First-principles data

compound & symmetry & case & theory & remark & result \\
\hline
HfNb3C2N2 & Cm & (010) surface, 7.7 Å film & PET-MAD-S 1.6 (machine-learned potential) & - & E$_{surf}$ 3.18 J m-2 \\
SrRuPF (100) surface & P4/nmm, No. 129 & 4.0 Å thin film & r2SCAN & - & calculated E$_{g}$ 0.15 eV \\
MnIr$_{5}$Sn$_{6}$ & P321, No. 150 & pair in the far arrangement & PBEsol & - & mean density of states in a window of roughly ±0.4 eV centred on E$_{F}$ 0.545 states/eV per atom; spin polarisation in the vicinity of the Fermi level -17.63 %; total magnetization of the cell 6.307 μ_B; maximum site-projected spin moment 3.208 μ_B; E(pair) − E(isolated defects) -0.068 eV \\
MnCu3In4 & I4/mmm & - & r2SCAN & doubtful & V/N 17.0 Å³ per atom \\
Si$_{4}$C$_{3}$Ge (100) surface & Pmn2$_{1}$, No. 31 & 8.0 Å thin film & LDA & doubtful: it includes the strain energy of another functional's geometry & E$_{surf}$ 1.65 J m-2 \\
Al7P3As4 & R3m & - & PBEsol & - & calculated largest gap near E$_{F}$ 1.247 eV; calculated E$_{gap}$ (HOMO-LUMO) 1.247 eV \\
InSiTe3 & P-31m & Rh substituting for In, 1 in 6 & r²SCAN+rVV10 & - & substitutional energy 0.08 eV \\
SrGeF6 & R-3 & neutral F interstitial, 32-atom cell & HSE06 & - & calculated largest gap near E$_{F}$ 4.819 eV; calculated E$_{gap}$ (HOMO-LUMO) 3.637 eV; total magnetization of the cell 1 μ_B; maximum site-projected spin moment 0.733 μ_B \\